1. RbIrTeO6 (No. 149): r2SCAN formation energy per atom -1.16 eV atom⁻¹